Simulation summary

aqueous Sc-O scission with HF as the etching species (Sc(OH)F(H$_{2}$O)-OSc(OH)$_{2}$(H$_{2}$O) cluster for Sc$_{2}$O$_{3}$), extra explicit waters: 3, etchant: 1 M, path: new group binds to the metal first by ωB97M-V/SMD//B3LYP-D4 (remark: this method missed its lab check; the metal has fewer neighbors than in many solids, so may react far more easily than its film; the metal may hold too few waters; ωB97M-V's barriers on metals are below measured ones; forms with a further bridge, which can be much lower, were left out) -> gas-phase electronic part of the Gibbs energy barrier at 25 °C 35.0 kJ/mol, continuum solvation part of the Gibbs energy barrier at 25 °C 8.8 kJ/mol, zero-point part of the Gibbs energy barrier at 25 °C 0.7 kJ/mol, thermal enthalpy part of the Gibbs energy barrier at 25 °C -5.4 kJ/mol, entropic (-TΔS) part of the Gibbs energy barrier at 25 °C 11.3 kJ/mol
near-interface H_i at the Al$_{0.25}$Ga$_{0.75}$N(0001)/Al$_{2}$O$_{3}$ interface, 0.9 Å from interface 2 toward the Al$_{0.25}$Ga$_{0.75}$N bulk, N-polar Al$_{0.25}$Ga$_{0.75}$N(000$\bar{1}$) in contact with Al$_{2}$O$_{3}$, +1 charge state bonded to 1 N, -1 charge state bonded to 2 Al by HISS (remark: one site in one model; its depth differs with its charge; the same calculation in HSE06 missed its lab check) -> transition level above valence band of Al0.25Ga0.75N (+1/-1) 3.81 eV
hydroxylated α-cristobalite SiO$_{2}$(101) (single silanols, 4.9 OH/nm²), Ru atom (in C5H5O3Ru; bonded to 3 C, and to 2 O of the surface) of the adsorbed product of the step O-Ru(C5H5)* + O3 → O-Ru(C5H5O3)* (earlier: RuCp2 binds at O-H and loses Cp as CpH), adsorbed at an areal density of 0.61/nm² by r2SCAN+rVV10 (remark: the product may have lower forms) -> shortest bond length Ru-C 2.07 Å, longest bond length Ru-C 2.14 Å, shortest bond length Ru-O (to the surface) 2.03 Å, longest bond length Ru-O (to the surface) 2.38 Å, height above the adsorbate-free surface's top heavy atom 1.0 Å
theta-Al$_{2}$O$_{3}$, silicon-hydrogen pair (Si$_{Al}$–H$_{i}$), charge +1, spin 1/2, on the Al site with 4 O at a mean 1.77 Å, about C1 symmetry, nucleus: O with 1 Si at 1.66 Å and 2 Al at 1.91 to 1.96 Å, 2.16 Å from the atom with the most spin by r2SCAN on HSE06 geometries (remark: this charge is never the stable one; in a test radical the isotropic part was over 25% off the all-electron value) -> isotropic ¹⁷O hyperfine coupling a -56.8 MHz, axial ¹⁷O hyperfine coupling b (A∥ = a + 2b) -10.4 MHz
monoclinic ZrO$_{2}$ (space group P2$_{1}$/c, No. 14), technetium substitutional on zirconium, charge -3, spin 1, about C1 symmetry, nucleus: O with 1 Tc at 2.07 Å and 3 Zr at 2.09 to 2.25 Å, 2.07 Å from the atom with the most spin by r2SCAN on HSE06 geometries (remark: this charge is never the stable one; the ground state is unsure) -> quadrupole coupling eQVzz/h of ¹⁷O -1.84 MHz, net spin on the atom (in its Voronoi cell) 0.068 electrons
a free-standing (111) film of 5 cation layers cut from cubic (fluorite, Fm-3m) CeO2, at +2% biaxial strain, bare by r2SCAN+rVV10 (remark: not checked against measurements; the k-mesh can miss a band edge) -> electron affinity (from the bulk band edge, mean of both faces) 4.39 eV
Ta-for-Pd substitution in amorphous Pd$_{80}$Si$_{20}$, mean of the per-site values by PBEsol on r2SCAN geometries (remark: not checked against measurements; a learned potential made the glass) -> substitution energy (against bulk Ta and bulk Pd) -0.17 eV
Ti$_{3}$SiC$_{2}$ (space group P6$_{3}$/mmc, No. 194), antimony substitutional on silicon by PBEsol on r2SCAN geometries (remark: not checked against measurements) -> solution energy (against bulk Sb and bulk Si) 0.37 eV